Computed values

B2GP-PLYP-D3(BJ)//ωB97X-D3(BJ) run on gas-phase ion-pair production with cation rearrangement (e⁻ + AlCl₂(NSi₂H₆) → AlCl(NSi₂H₆)⁺ + Cl⁻ + e⁻) (remark: not checked against measurements) finished: 0 K thermochemical threshold energy = 8.30 eV